PBEsol predicts that BeZn3Te4 in I-42m has a cell volume per atom of 26.3 Å^3/atom. HSE06 predicts that the Br_Cl defect in PbFCl-type gadolinium oxide chloride (1 in 8) has a theoretical largest energy gap near the Fermi level of 6.109 eV, a theoretical highest occupied to lowest unoccupied eigenvalue gap of 6.109 eV, a total spin moment m_s of the cell of 56 μ_B and a max. atomic spin moment m_s of 6.936 μ_B. r2SCAN+SOC predicts that Zr8CO3 in C2/m, no. 12 has a density of states within about 0.4 eV of the Fermi energy of 0.601 states/eV per atom. SCAN+rVV10 gives the Ga_Ge defect in Be2SnGeAs4 in I-4, no. 82 (1 in 4) (remark: doubtful: it includes the strain energy of another functional's geometry) a substitution energy of -0.09 eV. r²SCAN gives the neutral V_Nb defect (site 5 of 5) in HfNb11 in C2/m, no. 12 (36-atom cell) a density of states within about 0.4 eV of the Fermi energy of 1.325 states/eV per atom. r2SCAN+rVV10 gives a CoGa2Al6(10-10) slab in P-62m, no. 189 (11.8 Å film) a density of states within about 0.2 eV of the Fermi energy of 0.380 states/eV per atom. r²SCAN gives the Sn_Ga defect (5-fold site) in KGa3 in F222, no. 22 (1 in 18) (remark: doubtful: the k-points may have missed a band edge, or a crossing of bands) a theoretical largest energy gap near the Fermi level of 0.270 eV. PBEsol predicts that the (100) surface of YMoN3 in Ama2 (7.4 Å film) has a conduction band minimum below the vacuum level of 2.79 eV. r²SCAN predicts that the H_O defect in rhombohedral perovskite lanthanum aluminum oxide (1 in 24) (remark: doubtful: it includes the strain energy of another functional's geometry) has a substitution energy of 6.78 eV. HSE06 gives the Sb_Ta defect in tantalum(V) oxide (Ta2O5) in Pmmn, no. 59 (6.25% Sb) a theoretical largest energy gap near the Fermi level of 3.869 eV and a theoretical highest occupied to lowest unoccupied eigenvalue gap of 3.869 eV. Experimentally, undoped Ta2O5 (phase not stated) has a band gap of 3.85 eV (crystalline). r²SCAN predicts that Hf2PtAl2 in P4/mbm, no. 127 has an a-axis lattice constant of 6.433 angstrom and a cell length c of 4.283 angstrom. LAK predicts that Ta6FeAl2 in P-62m, no. 189 (remark: doubtful: it includes the strain energy of another functional's geometry) has a ΔE_f of -0.12 eV/atom. LDA gives Ga3Al5N8 in Pm a theoretical largest energy gap near the Fermi level of 3.416 eV and a theoretical highest occupied to lowest unoccupied eigenvalue gap of 3.416 eV. optB88-vdW gives zinc metasilicate (ZnSiO3) in Pnc2, no. 30 a theoretical min. direct gap of 3.276 eV. HSE03 predicts that a Mg3Pd4Al2(11-20) slab in P-3m1, no. 164 (8.7 Å film) has a theoretical bandgap of 0.00 eV. HSE12 gives an Y6C2PS3(010) slab in C2/m, no. 12 (5.6 Å film) (remark: doubtful) an E_vac − E_F of 2.60 eV.